an intermediate of the gas-phase silylation Cu(dmap)2 + SiH2Cl2 → Cu(SiHCl2)(dmap) + Hdmap, doublet, whose only reacting bonds are the old Cu-O and the new H-O; Hdmap: 1-dimethylamino-2-propanol, dmap: 1-dimethylamino-2-propoxide; ωB97X-D3(BJ); r_H–O (bond formed during the reaction) 1.03 Å; Mayer bond order of the H–O bond formed in the reaction 0.73
a-InGaZnO (In:Ga:Zn = 2:3:1), O atom (bonded to 1 In and 2 Ga; to 1 In, 1 Ga and 1 Zn without the defect; 2.62 Å from the defect) at interstitial H (charge -1; as H on metal; nearest metals Zn at 1.6 Å, Ga at 1.7 Å, Ga at 3.2 Å, Ga at 3.5 Å and Zn at 3.6 Å); HSE06 on r²SCAN geometries (remark: such values missed their lab check; a learned potential made the glass; usually not the lowest form at this charge); nuclear quadrupole coupling constant C_Q of ¹⁷O 4.92 MHz
bixbyite Sc<sub>2</sub>O<sub>3</sub>, Be<sub>i</sub> diffusion, path: the lowest for long-range travel, charge +2; DFT-PBEsol (remark: not checked against measurements); minimum eigenvalue of ΔP<sub>ij</sub> = P<sub>ij</sub>(saddle) − ⟨P<sub>ij</sub>(ground state)⟩, averaged over orientations, P being the elastic dipole tensor (positive for expansion) -12.1 eV; ΔP<sub>2</sub> (ΔP<sub>1</sub> ≤ ΔP<sub>2</sub> ≤ ΔP<sub>3</sub>), principal values of the saddle-point elastic dipole minus the orientation-averaged ground-state dipole, positive = expansive -4.0 eV; ΔP<sub>max</sub>, largest principal elastic dipole of the transition state after subtracting the orientation-averaged ground-state dipole (positive for dilatation of the crystal) -2.1 eV
amorphous Ga<sub>2</sub>O<sub>3</sub>, Ga atom (with a share of the trapped electrons; neighbours O at 1.83, 1.92 and 1.96 Å; nearest metal Ga at 2.51 Å; 1.61 Å from the defect) at an O vacancy (charge 0; the missing O was bonded to 3 Ga; nearest metals Ga at 1.6 Å, Ga at 1.6 Å, Ga at 2.7 Å, Ga at 3.1 Å and Ga at 3.6 Å); DFT-r2SCAN (remark: such values missed their lab check; a learned potential made the glass); ⁷¹Ga quadrupole coupling constant (C_Q) -27.8 MHz; electric field gradient asymmetry parameter 0.42
uncovered Ta(110) surface, reaction OH* → O* + H* (ligand's decomposition on a metal; following H2O → OH* + H), lateral cell area of 1.23 nm²; r²SCAN+rVV10; Bader charge of the reacting O atom at the transition state -1.21 e; Bader charge of the reacting H atom at the transition state 0.20 e
unsupported (110) nanosheet comprising 6 cationic layers of t-ZrO<sub>2</sub> (P42/nmc), Miller indices referred to a 3.6 × 3.6 × 5.2 Å cell, 2 NH<sub>3</sub> adsorbed per 26 Å² surface cell on each side; LDA on r²SCAN+rVV10 geometries (remark: not checked against measurements; the bare film is only metastable; it may have no barrier to the lower form; only metastable); average adsorption energy E<sub>ads</sub> per NH<sub>3</sub> molecule, referenced to the clean slab (negative if favourable) -1.417 eV
Co_4 on clean rutile TiO<sub>2</sub>(110), energetically preferred flat adsorption geometry; r²SCAN+rVV10 (remark: depends on the slab's thickness); shortest intracluster Co–Co distance 2.35 Å; nearest-neighbor distance to a surface O atom 2.00 Å; overall charge state of the cluster from Bader charge analysis 2.00 e; cluster net spin magnetic moment from Hirshfeld analysis 8.2 Bohr magnetons; cluster–substrate binding energy excluding the relaxation of the detached cluster (positive = bound) 6.24 eV
bare rutile GeO2(110), recoil ejection of Ge from the surface, kick along the outward normal to the Ge atom, which has 6 Ge-O bonds to the surface and lies 1.09 Å below the highest atom, 1.07 nm² cell at 0 K, one trajectory after a recoil of 9.053 eV, the departing fragment being the kicked atoms with any ligands that hung on them, less any that have broken away; r²SCAN molecular dynamics (remark: may be off, as the trajectory didn't conserve energy well); m<sub>sph</sub> of the departing fragment at t = 195.11 fs 0.00 Bohr magnetons
NbB<sub>2</sub> in P6/mmm, Ag at the Nb position (Ag<sub>Nb</sub>); optB86b-vdW on r²SCAN geometries (remark: not checked against measurements); solution energy of Ag relative to bulk Ag and bulk Nb 4.28 eV
quartz (SiO<sub>2</sub>) in P3<sub>2</sub>21, S-vacancy pair (S<sub>O</sub>–v<sub>O</sub>), minimum-energy configuration at every charge state; DFT-HSE06 (remark: not checked against measurements); hydrostatic strain-induced shift in formation energy for charge state q = 0 at ΔV/V = -1.5% 30 meV; hydrostatic strain-induced shift in formation energy for charge state q = 0 at ΔV/V = +1.5% -28 meV; change in defect formation energy at -2% biaxial strain in the (001) plane for charge state 0 79 meV; change in defect formation energy at +2% biaxial strain in the (001) plane for charge state 0 -78 meV; formation energy at -1% strain under [100] uniaxial stress relative to the unstrained crystal, charge state 0, energetically most favourable orientation -17 meV; formation energy at +1% strain under [100] uniaxial stress relative to the unstrained crystal, charge state 0, energetically most favourable orientation -65 meV
(-111) surface of monoclinic HfO<sub>2</sub>, hydroxylated with 2.3 terminal and 2.3 bridging OH per nm², reaction O-Mg(C5H5)* + H2O → O-Mg(OH)* + CpH (co-reactant's ligand exchange; following O-H* + MgCp2 → O-Mg(C5H5)* + CpH; the grafted Mg is bonded to two O and one OH of the surface), lateral cell size 1.31 nm²; rev-vdW-DF2//r²SCAN+rVV10 (remark: r2SCAN+rVV10 missed its lab check on barriers; a higher saddle may lie on the way; the barrier may be largely the molecule's release from another site; the saddle covers only a later part of the step; the saddle covers only part of the step); reverse barrier height measured from the adsorbed product state 0.49 eV
beryllium-doped Hf<sub>0.5</sub>Zr<sub>0.5</sub>O<sub>2</sub> in the polar Pca2_1 phase, Be on 3.12% of cation sites with compensating V_O on 1.56% of O sites, epitaxially strained to the (001) plane of the polar phase at +2% biaxial strain, in its own lowest-energy orientation, single Zr<sub>16</sub>Hf<sub>15</sub>BeO<sub>63</sub> SQS; r²SCAN+rVV10; V per cation 34.26 Å^3; σ<sub>in</sub>-plane, mean (+ tensile, − compressive) 5.4 GPa
magnesium and tantalum co-doped tetragonal-phase HfO<sub>2</sub> (P42/nmc), at 3.12% and 6.25% of cation sites, respectively, fully relaxed, single Hf<sub>29</sub>Ta<sub>2</sub>MgO<sub>64</sub> SQS; r²SCAN+rVV10 (remark: the tetragonal cell is distorted, and is tetragonal only on average; the cell is held, and may deform if free); effective polar phonon wavenumber 134 cm⁻¹
zircon-type HfSiO<sub>4</sub>, Sc at the Hf position (Sc<sub>Hf</sub>), q = 0, S = 1/2, approximately C1 symmetry; DD-PBE0 on HSE06 geometries (remark: a lower, rearranged state exists); spin population summed over all Hf atoms -0.01 electrons; spin population summed over all O atoms 1.03 electrons; spin population summed over all Sc atoms 0.00 electrons; spin population summed over all Si atoms -0.01 electrons
pristine 4H-SiC(11-20) slab after HF adsorption at 11.2 per nm², removal of one surface atom as CF4(g), A = 1.07 nm² per surface cell; rev-vdW-DF2//r²SCAN+rVV10 (remark: not checked against measurements; a rebuilt layer, which a real surface needn't reach; an upper bound); E<sub>rem</sub>, lowest value among the sites found, any ligands sourced from the surface 9.78 eV
(100) silicon with a 2×1 dimer reconstruction and every dimer atom singly I-terminated, etch step (*Si)2(*SiI)SiI + H2O(g) + H2O(g) → (*Si)2(*SiI)Si(OH) + HI(g) + H2O(g) (H2O replacing I, with a second H2O as the proton's relay), 1.18 nm² slab model; r²SCAN+rVV10 (remark: includes the strain of a crowded layer); Si-O distance at the transition state (a bond that the reaction forms) 1.74 Å; O-H distance at the transition state (a bond that the reaction forms) 1.11 Å; I-H distance at the transition state (a bond that the reaction forms) 2.27 Å; O-H distance at the TS (shorter of the two bonds cleaved) 1.02 Å; transition-state O-H bond length, longer of the two bonds broken 1.29 Å; silicon–iodine separation in the transition state for the bond that breaks 3.32 Å
(100) germanium with a 2×1 dimer reconstruction and every dimer atom singly F-terminated, etch step (*Ge)2(*GeF)GeF + Br2(g) → (*Ge)2GeBrF + *GeBrF (Br2 breaking the Ge-Ge dimer bond), 1.28 nm² slab model; r²SCAN+rVV10 (remark: a state is metallic, and so sensitive to the k-mesh; its electronic state is in doubt); zero-point contribution to the activation barrier measured from the adsorbed reactant -0.04 eV; ZPE(TS) − ZPE(separated reactants) -0.03 eV
a-InGaZnO (In:Ga:Zn = 3:1:1), In atom (bonded to 6 O; 2.71 Å from the defect) at an O vacancy holding two H (charge +2; as one H on metal and a hydroxyl; the missing O was bonded to 4 In; nearest metals In at 2.1 Å, In at 2.5 Å, In at 2.6 Å, In at 3.1 Å and In at 3.7 Å); DFT-r2SCAN (remark: not checked against measurements; a learned potential made the glass; without the cell's charged background, about 0.2 eV higher per unit of positive charge; with the core hole its sign may differ); initial-state ΔBE(In 1s) vs. the In mean in the defect-free film -0.01 eV; initial-state In 1s core-level shift (CLS) from the same atom's binding energy in the pristine structure 0.01 eV
KNbO<sub>3</sub> crystallized in a perovskite lattice, biaxially strained (110) film, ε = -2%, Amm2 structure, pseudocubic axes a<sub>pc</sub> ≤ b<sub>pc</sub>; DFT-PBEsol (remark: not checked against measurements); cell length a 4.002 Å; b-axis length 4.002 Å; cell parameter along the c axis 3.925 Å; volume per formula unit 62.80 Å^3; average bond angle at the anions bridging octahedra 171.8 degrees; maximum absolute deviation of the lattice angles α, β, γ from 90° 2.2 degrees
Co(CO)<sub>3</sub>(NO) on Al/Co-terminated CoAl(110) with 4.4 preadsorbed H atoms/nm², lateral cell area: 0.91 nm²; RPBE//rev-vdW-DF2 (remark: the same calculation in rev-vdW-DF2 missed its lab check on clean surfaces); adsorption energy E<sub>ads</sub> (negative = bound) -1.11 eV
elementary step CCCHCHCHCO* + * → CHCHCHCC* + CO* on Ir(100); harmonic transition-state theory on optB88-vdW//rev-vdW-DF2 (remark: the same calculation in rev-vdW-DF2 missed its lab check on barriers); log10 of the forward rate coefficient in s⁻¹ at 200 °C 10.2; log10 of the forward rate coefficient in s⁻¹ at 300 °C 10.9; log10 of the forward rate coefficient in s⁻¹ at 400 °C 11.4; base-10 logarithm of the per-site reverse rate constant in s⁻¹ at 300 °C and unit coverages 0.0
As vacancy complexed with H near the interface of coherently strained In<sub>0.5</sub>Ga<sub>0.5</sub>As on InP(001), 0.8 Å from interface 1 on the In<sub>0.5</sub>Ga<sub>0.5</sub>As side; TASK (remark: one site in one model; a metastable level in HSE06; its depth differs with its charge; the same calculation in HSE06 missed its lab check); trap energy E<sub>T</sub> − E<sub>V</sub> for the +2/+1 transition, with respect to the In<sub>0.5</sub>Ga<sub>0.5</sub>As valence band 0.28 eV
water attack on the Si-O bond of the PSG model cluster Si(OH)<sub>3</sub>-OPO(OH)<sub>2</sub>, aided by NH<sub>3</sub>, in aqueous solution, cleaving that bond, explicit solvation by 3 further H2O, 1 mol dm⁻³ etchant, by an associative mechanism; ωB97M-V/SMD//B3LYP-D4 (remark: this method missed its lab check); largest free energy barrier at 25 °C measured from the reactants or any preceding minimum 50.3 kJ/mol; log₁₀(k<sub>TST</sub>/s⁻¹) per bond (25 °C, [etchant] = 1 M) 4.0
Ru(PhEt)(chd) adsorbed on Ru(10-15) precovered with 5.9 O per nm², 1.69 nm² cell, PhEt: ethylbenzene, chd: 1,3-cyclohexadiene; optB88-vdW//rev-vdW-DF2 (remark: the same calculation in rev-vdW-DF2 missed its lab check on clean surfaces; a bond is so stretched that an adsorbate may be little more than its pieces; the layer rearranges into a higher form than its reference, and a lower one may exist; the search may have missed a lower arrangement of the layer); adsorption energy E<sub>ads</sub> (negative = bound) -3.34 eV